Simulation summary

When a neutral oxygen interstitial (O_i) in Ba2HgPSb (space group P-1, triclinic) (30-atom cell, chemical potentials of the pure elements) is calculated with HSE (remark: doubtful: it includes the strain energy of another functional's geometry), the formation energy is -2.50 eV.
We ran PET-MAD-S 1.6 (machine-learned potential) on a neutral tantalum vacancy defect (VTa) in CaTaPd6 (space group P4/mmm, tetragonal) (32-atom cell, chemical potentials of the pure elements) and found that its formation energy is 2.74 eV.